First-principles data

## strontium platinum lead germanide SrPt2PbGe [P4/nmm]
WC results
electronic DOS in a window of about ±0.2 eV centered on the Fermi energy: 0.509 states/eV per atom

## WTeO6 [P3]
DFT (PBEsol) results
V/N: 12 A^3/atom